According to r2SCAN, an ordered PbS$_{0.5}$Se$_{0.5}$(100) slab (Fmmm) (10.6 Å slab) has a mean NN distance of 2.887 angstrom, a z$_{max}$ − z$_{min}$ of the slab's atomic positions of 8.518 angstrom and a minimum interatomic distance of 2.807 angstrom.

At the PBEsol level, a film with its surfaces parallel to the (001) planes of Ni$_{4}$Au$_{2}$Sn$_{7}$ (thickness: approx. 8 Å, indexing: ordered cell, substitution: In for outermost Sn) shows a mean NN distance of 2.540 angstrom, a geometric thickness (center to center of the outermost atoms) of 6.910 angstrom and a nearest-neighbor distance between a substituted site and the rest of the film of 2.542 angstrom.

At the HSE06 level, the (11-20) surface of MgPb2S2Se (P3m1) (4.1 Å film) shows a mean NN distance of 2.601 angstrom, a z$_{max}$ − z$_{min}$ of the slab's atomic positions of 2.127 angstrom and a minimum interatomic distance of 2.468 angstrom.

According to r2SCAN, a L21 ThAu$_{2}$In(110) slab (5.0 Å slab) has a mean NN distance of 2.985 angstrom, a z$_{max}$ − z$_{min}$ of the slab's atomic positions of 3.119 angstrom and a minimum interatomic distance of 2.917 angstrom.

According to PBEsol, a Tl$_{5}$F$_{3}$Br$_{2}$(010) slab (C2/m) (8.6 Å slab) has a mean NN distance of 2.609 angstrom, a z$_{max}$ − z$_{min}$ of the slab's atomic positions of 7.700 angstrom and a minimum interatomic distance of 2.403 angstrom.

According to PBEsol, a La$_{4}$Y$_{4}$Sc(100) slab (I4/mmm) (10.6 Å slab) has a mean NN distance of 3.426 angstrom, a z$_{max}$ − z$_{min}$ of the slab's atomic positions of 8.807 angstrom and a minimum interatomic distance of 3.341 angstrom.

At the HSE06 level, the (10-10) surface of Cs3F2Cl (P-3m1) (11.4 Å film) shows a mean NN distance of 2.867 angstrom, a z$_{max}$ − z$_{min}$ of the slab's atomic positions of 10.07 angstrom and a minimum interatomic distance of 2.707 angstrom.

According to HSE06, a lithium aluminum selenide(010) slab (Pna2$_{1}$) (16.5 Å slab) has a mean NN distance of 2.397 angstrom, a z$_{max}$ − z$_{min}$ of the slab's atomic positions of 15.11 angstrom and a minimum interatomic distance of 2.239 angstrom.

According to r²SCAN+D3(BJ), a sheet of 2H-TaS2 (P63/mmc) (1 layer) has a mean NN distance of 2.470 angstrom, a geometric thickness (center to center of the outermost atoms) of 3.104 angstrom and an a-axis length of 3.328 angstrom.

At the PBEsol level, an ordered FeGe$_{0.5}$Si$_{0.5}$(110) slab (P4/mmm) (5.9 Å slab) shows a mean NN distance of 2.379 angstrom, a z$_{max}$ − z$_{min}$ of the slab's atomic positions of 4.549 angstrom and a minimum interatomic distance of 2.346 angstrom.

According to r2SCAN, a Sc$_{4}$WRu$_{5}$(110) slab (P4/mmm) (4.4 Å slab) has a mean NN distance of 2.552 angstrom, a z$_{max}$ − z$_{min}$ of the slab's atomic positions of 2.537 angstrom and a minimum interatomic distance of 2.403 angstrom.

According to HSE06, a Fr$_{3}$IrF$_{6}$(110) slab (Fm$\bar{3}$m) (10.2 Å slab) has a mean NN distance of 2.321 angstrom, a z$_{max}$ − z$_{min}$ of the slab's atomic positions of 9.297 angstrom and a minimum interatomic distance of 2.005 angstrom.

At the r2SCAN level, the (100) surface of Ba2Y2Ge2O (I4/mmm) (7.0 Å film) shows a mean NN distance of 2.746 angstrom, a z$_{max}$ − z$_{min}$ of the slab's atomic positions of 4.788 angstrom and a minimum interatomic distance of 2.239 angstrom.

According to r2SCAN, a rocksalt tin arsenide(110) slab (4.0 Å slab) has a mean NN distance of 2.701 angstrom, a z$_{max}$ − z$_{min}$ of the slab's atomic positions of 2.709 angstrom and a minimum interatomic distance of 2.701 angstrom.

At the r2SCAN level, an In$_{3}$PAs$_{2}$(100) slab (Imm2) (4.3 Å slab) shows a mean NN distance of 2.533 angstrom, a z$_{max}$ − z$_{min}$ of the slab's atomic positions of 2.777 angstrom and a minimum interatomic distance of 2.488 angstrom.

According to HSE06+D3, a two-dimensional structure of Hf$_{3}$S$_{5}$Te (P31m) (N = 2 layers) has a mean NN distance of 2.568 angstrom, a geometric thickness (center to center of the outermost atoms) of 9.698 angstrom and an avg. interlayer spacing of 6.401 angstrom.

At the r2SCAN level, a dititanium carbide(11$\bar{2}$0) slab (P$\bar{3}$m1) (9.1 Å slab) shows a mean NN distance of 2.053 angstrom, a z$_{max}$ − z$_{min}$ of the slab's atomic positions of 7.476 angstrom and a minimum interatomic distance of 1.972 angstrom.

At the HSE06 level, a Ba$_{2}$ThS$_{6}$(100) slab (P4$_{2}$/nmc) (5.5 Å slab) shows a mean NN distance of 2.517 angstrom, a z$_{max}$ − z$_{min}$ of the slab's atomic positions of 4.305 angstrom and a minimum interatomic distance of 2.083 angstrom.

According to r2SCAN, a Ti$_{2}$CrCN$_{2}$(001) slab (Immm) (13.3 Å slab) has a mean NN distance of 2.069 angstrom, a z$_{max}$ − z$_{min}$ of the slab's atomic positions of 11.90 angstrom and a minimum interatomic distance of 2.008 angstrom.

According to r2SCAN, a ZrCoGe(010) slab (Pnma) (3.9 Å slab) has a mean NN distance of 2.370 angstrom, a z$_{max}$ − z$_{min}$ of the slab's atomic positions of 2.622 angstrom and a minimum interatomic distance of 2.360 angstrom.

At the r2SCAN level, a Ti$_{4}$MoIr$_{5}$(110) slab (P4/mmm) (6.1 Å slab) shows a mean NN distance of 2.598 angstrom, a z$_{max}$ − z$_{min}$ of the slab's atomic positions of 4.615 angstrom and a minimum interatomic distance of 2.486 angstrom.

According to r2SCAN, the (100) surface of SrZnIn2Sn (I4mm) (9.5 Å film) has a mean NN distance of 2.902 angstrom, a z$_{max}$ − z$_{min}$ of the slab's atomic positions of 7.615 angstrom and a minimum interatomic distance of 2.674 angstrom.

At the HSE06 level, a KNa$_{2}$VSe$_{4}$(100) slab (I$\bar{4}$2m) (11.2 Å slab) shows a mean NN distance of 2.549 angstrom, a z$_{max}$ − z$_{min}$ of the slab's atomic positions of 10.32 angstrom and a minimum interatomic distance of 2.232 angstrom.

According to PBEsol, a UCuPO(100) slab (P4/nmm) (5.6 Å slab) has a mean NN distance of 2.228 angstrom, a z$_{max}$ − z$_{min}$ of the slab's atomic positions of 4.309 angstrom and a minimum interatomic distance of 2.126 angstrom.